| Compound | Space group | Functional | Result |
|---|---|---|---|
| tungsten diarsenide | Cmc21 | r²SCAN | electronic density of states N(EF) with SO coupling 0.18 per eV per atom |
| Au2BiSn | R3m | r2SCAN+rVV10 | ε1 at 633 nm -26; imaginary part of the dielectric function at 633 nm 27 |
| BrCl3Pu | Cmcm | r2SCAN+rVV10 shifted to the HSE06 gap | long-wavelength index of refraction 2.03; high-frequency relative permittivity 4.10; refractive index n (λ = 589 nm) 2.28; birefringence in the long-wavelength limit 0.409; optical birefringence at 589 nm 0.701; direct optical absorption onset E_onset at 1 μm⁻¹ 2.25 eV |
| AgAs3Cu4O12 | C2/c | r2SCAN+U | electron occupation of the 4d subshell per silver atom 9.9; centre of gravity of the occupied Ag 4d states with respect to the top of the valence band -1.01 eV; electron occupation of the 3d subshell per copper atom 9.2; centre of gravity of the occupied Cu 3d states with respect to the top of the valence band -3.80 eV; electron occupation of the 4s subshell per arsenic atom 0.5; centre of gravity of the occupied As 4s states with respect to the top of the valence band -9.60 eV |
| BaCaGaIr | R3m | r2SCAN+rVV10 | formation energy from the elements -0.5 eV atom⁻¹ |
| InPdScZn | F-43m | r²SCAN | density of electronic states at εF 0.40 per eV per atom |
| LaRu2YZn | Imm2 | r²SCAN | density of electronic states at εF 0.53 per eV per atom |
| C13H19BO3 | P-1 | r2SCAN+rVV10 | electron density-of-states effective mass 9.8 m₀; effective density of states at the conduction band edge at room temperature 7.7e+20 per cm³; splitting between the lowest and second-lowest conduction bands 0.06 eV; hole mass 6.1 m₀; hole DOS mass mdh 9.1 m₀; effective DOS Nv (T = 300 K) 6.9e+20 per cm³ |
| Al2Rb2SiSn | P4mm | r²SCAN | R(450 nm) 49 %; R(550 nm) 43 %; R(633 nm) 38 %; R(650 nm) 37 % |
| N3Sr2V | Cmce | r²SCAN | distance between the nearest vanadium and nitrogen atoms 1.76 Å; distance between the nearest strontium and nitrogen atoms 2.61 Å |
| O9SrV4 | P4/n | r2SCAN+U | mean Sr Bader volume 16.1 Å³; mean V Bader volume 8.1 Å³; mean O Bader volume 15.2 Å³ |
| CoLiPtS4 | Imma | r²SCAN | electron occupation of the 3d subshell per cobalt atom 7.6; centre of gravity of the occupied Co 3d states with respect to the top of the valence band -1.37 eV; electron occupation of the 5d subshell per platinum atom 8.2; centre of gravity of the occupied Pt 5d states with respect to the top of the valence band -3.90 eV; electron occupation of the 3p subshell per sulfur atom 4.6; centre of gravity of the occupied S 3p states with respect to the top of the valence band -3.19 eV |
| Pd2PtZn3 | P4/mmm | r²SCAN | modulus of rigidity (G) 66.8 GPa; tensile modulus 178 GPa; negative ratio of transverse to axial strain 0.33; crystal density 11.9 g/cm3; bulk modulus under hydrostatic loading 172 GPa; universal anisotropy index A^U 0.76 |
| Sr8GaAl2 | C2/m | r²SCAN | volume scaling exponent of the magnetic moment 2.03; bulk modulus under hydrostatic loading 19.2 GPa |
| Br4InY | C2/m | r2SCAN + SOC | valence-band spin splitting 0.00 meV; valence-band spin-splitting strength αv 0.00 eV Å; conduction-electron spin splitting 0.00 meV; spin-splitting parameter α of the conduction band 0.00 eV Å |
| Hf4Ni4Si7 | I4/mmm | r²SCAN | ratio of absorption cross-section to particle volume for a small sphere suspended in water at wavelengths of 400 to 700 nm 13 μm²/μm³; ratio of absorption cross-section to particle volume for a small sphere suspended in water at wavelengths of 700 to 1350 nm 5.4 μm²/μm³ |